Computed values

With r2SCAN on r2SCAN+rVV10 geometries, we obtain for an unsupported (001) nanosheet comprising 6 cationic layers of orthorhombic Pca21-ZrO2 (P along c, 1×2 supercell, 2 × (OH⁻ on the P+ face, H⁺ on the P− face), 1 Hf_Zr per 53 Å² cell, dopants in the central layers) (remark: not checked against measurements) a solution energy (taking up monoclinic HfO2 and giving off monoclinic ZrO2) of 0.003 eV per Hf.